m-hafnium(IV) oxide, C$_{\mathrm{O}}$, charge +1, spin 1/2, on the O site with 3 Hf at a mean 2.08 Å, about C1 symmetry, nucleus: Hf with 7 O at 2.05 to 2.24 Å, 3.03 Å from the atom with the most spin by DD-PBE0 on HSE06 geometries (remark: the isotropic part lacks core polarization) => isotropic ¹⁷⁷Hf hyperfine coupling a 8.66 MHz, axial ¹⁷⁷Hf hyperfine coupling b (A∥ = a + 2b) 0.92 MHz